Simulation summary

crystal; space group; system; method; remark; result
Ti3Co2Ga3; P31m; -; LDA; -; density of electronic states g(E) within roughly 0.4 eV on either side of the Fermi level 0.603 states/eV per atom
La2Sc4Ge3O2; I4/mmm; (101) face, 12.6 Å thin film; r²SCAN+rVV10; -; work function φ 2.71 eV
Ca2ZrPbO6; R3; -; r2SCAN; -; enthalpy of formation -2.76 eV atom⁻¹
MnCoZn2; P4mm; V(Co)⁰, 32-atom supercell; r2SCAN; -; "density of electronic states g(E) within roughly 0.4 eV on either side of the Fermi level 0.516 states/eV per atom; degree of spin polarisation around EF -23.14 %; total spin moment per cell 8.539 μB; maximum spin magnetic moment on a single atom 3.961 μB"
GaAl2P2As; Cm; V(P)⁰ (next to 3 Al and 1 Ga), 36-atom supercell; HSE06; -; "calculated maximum bandgap in the neighbourhood of the Fermi energy 1.635 eV; calculated ε(lowest unoccupied) − ε(highest occupied) 0.000 eV"
Ca2ZnO3; Immm; V(O)⁰ (site 2 of 2), 30-atom supercell; HSE06; -; "calculated maximum bandgap in the neighbourhood of the Fermi energy 2.681 eV; calculated ε(lowest unoccupied) − ε(highest occupied) 2.681 eV"
Ca2Sn2AsP; -; slab cut parallel to the (110) plane, slab thickness of about 12 Å; r2SCAN; -; density of electronic states g(E) within roughly 0.2 eV on either side of the Fermi level 0.261 states/eV per atom
La2PtGa; P2_1/m; (010) face, 13.0 Å thin film; LDA; doubtful: it includes the strain energy of another functional's geometry; surface energy γ 1.08 J m-2
orthorhombic WP2; -; C(P) (5-fold site), 4.17% C doping; r2SCAN; -; "unit cell dimension a 3.174 Å; cell parameter along the b axis 11.11 Å; lattice parameter c 4.956 Å; mean nearest-neighbor distance dNN of the dopant site 1.879 Å; volume change per atom -1.569 %"
KScSe2; R-3m; -; HSE06; -; mean atomic volume 26.2 Å³ per atom
Sc3ZrO6; P21/m; neutral O vacancy (site 4 of 6), 40-atom cell, from the pure elements; HSE06; doubtful: it includes the strain energy of another functional's geometry; formation energy E_f 6.08 eV
CrPd5P; P4/mmm; As(P), on 1 of 4 sublattice sites; PBEsol; -; "density of electronic states g(E) within roughly 0.4 eV on either side of the Fermi level 0.708 states/eV per atom; degree of spin polarisation around EF 72.34 %; total spin moment per cell 13.38 μB; maximum spin magnetic moment on a single atom 3.122 μB"
Nb14PtSn; Cmmm; Zr(Nb) (site 6 of 6), 7.14% Zr doping; r2SCAN; -; "unit cell dimension a 6.875 Å; cell parameter along the b axis 9.328 Å; lattice parameter c 9.109 Å; average bond length at the dopant site (14 nearest neighbors) 3.082 Å; volume change per atom 1.370 %"
CdIn2GeAs4; I-42m; -; r2SCAN; -; enthalpy of formation -0.27 eV atom⁻¹
ErIr2Si2; I4/mmm; -; r2SCAN; -; magnetization M 0.56 μB/atom
Co2NiAg; I4/mmm; -; PET-OMat-S (machine-learned potential); -; "elastic constant C44 75.56 GPa; Poisson's ratio from the Hill-averaged bulk and shear moduli 0.355"